Simulation summary

short-circuited TiN(111)/ZrO2(001)/TiN(111) capacitor with a polar Pca2_1 film and Ti-terminated electrodes, 8 cation planes thick, rock-salt TiN strained to fit the film, abrupt single-domain model, polarization counted from cubic fluorite, with 1 O removed for each outermost cation at its top interface, polarized away from the top interface, planes counted from the interface that the polarization points away from / r2SCAN+rVV10 (remark: not checked against measurements) / mean cation Bader charge q_Bader in cation plane 1: 1.64 e / mean cation Bader charge q_Bader in cation plane 2: 2.67 e / mean cation Bader charge q_Bader in cation plane 3: 2.68 e / mean cation Bader charge q_Bader in cation plane 4: 2.68 e / mean cation Bader charge q_Bader in cation plane 5: 2.68 e / mean cation Bader charge q_Bader in cation plane 6: 2.68 e
capacitor at V = 0 (film: wurtzite Al0.75Y0.25N (0001), both electrodes: TaC (111) with C termination), film thickness: 8 cation planes, alloy order: zigzag minority-cation chains, electrodes: rock-salt TaC strained to the film, interfaces: abrupt, single domain, plane order: tail to head of P / r2SCAN+rVV10 (remark: not checked against measurements; the electrode is strained by up to 6.2%) / mean cation Bader charge q_Bader in cation plane 1: 2.26 e / mean cation Bader charge q_Bader in cation plane 2: 2.27 e / mean cation Bader charge q_Bader in cation plane 3: 2.28 e / mean cation Bader charge q_Bader in cation plane 4: 2.28 e / mean cation Bader charge q_Bader in cation plane 5: 2.28 e / mean cation Bader charge q_Bader in cation plane 6: 2.28 e
a shorted capacitor of wurtzite Al0.86Sc0.14N (0001) between N-ended MoN(0001) electrodes, 8 cation planes thick, ordered alloy with zigzag chains of the rarer cation, NiAs-type MoN strained to fit the film, abrupt single-domain model, planes counted from the interface that the polarization points away from / r2SCAN+rVV10 (remark: not checked against measurements; an electrode reconstructed) / mean cation Bader charge q_Bader in cation plane 1: 2.32 e / mean cation Bader charge q_Bader in cation plane 2: 2.32 e / mean cation Bader charge q_Bader in cation plane 3: 2.32 e / mean cation Bader charge q_Bader in cation plane 4: 2.32 e / mean cation Bader charge q_Bader in cation plane 5: 2.32 e / mean cation Bader charge q_Bader in cation plane 6: 2.32 e